First-principles data

Task: estimate the PBEsol+DMFT result for Fe3Pd3Ni2 [Pmmm].
Answer: theoretical band gap 0.00 eV

Task: estimate the r2SCAN meta-GGA result for V3Zn2 [I4/mmm].
Answer: theoretical band gap 0.00 eV

Q: What does DFT (PBEsol) give for Zn6S2SeTe3 [P3m1]?
A: The theoretical band gap is 0.30 eV.

Task: estimate the HSEsol+SOC result for Ba2Si3O8 [P21] (+0.75% biaxial strain in the (001) plane).
Answer: theoretical band gap 6.15 eV

Task: estimate the DFT (PBEsol) result for Pb3Ti2SnO9 [Cm] ([001] axis strained by -4.5%, remaining dimensions unchanged).
Answer: theoretical band gap 2.14 eV

Q: What does HSE06+D3(BJ) give for CrIrTe [Cmcm] (at 4 GPa)?
A: The theoretical band gap is 0.00 eV.

Q: What does HSE06 hybrid DFT give for LaAlSe3 [Pm-3m]?
A: The theoretical band gap is 0.00 eV.

Q: What does HSE06 hybrid DFT give for Y2InGa2N5 [I4mm]?
A: The theoretical band gap is 1.38 eV.